Computed values

When HgBeTe2 (I-42d) (shells: Te 5p) is calculated with PBEsol-1/2 on Te 5p, the smallest vertical gap minus E$_g$ in DFT-1/2 (PBEsol, self-energy correction on Te 5p) is 0.00 eV.